DFT results

## Gd,Ti-codoped t-Hf0.5Zr0.5O2 (P42/nmc) with 6.25% Gd and 3.12% Ti on the cation sublattice and 1.56% of O sites vacant for charge compensation, zero stress, one Zr15Hf14Gd2TiO63 special quasirandom structure (SQS)
r²SCAN+rVV10 results
effective CN of Gd: 7.9
d_mean(Gd), bond length: 2.344 Å
effective CN of Hf: 6.9
d_mean(Hf), bond length: 2.148 Å
effective CN of Zr: 6.5
d_mean(Zr), bond length: 2.147 Å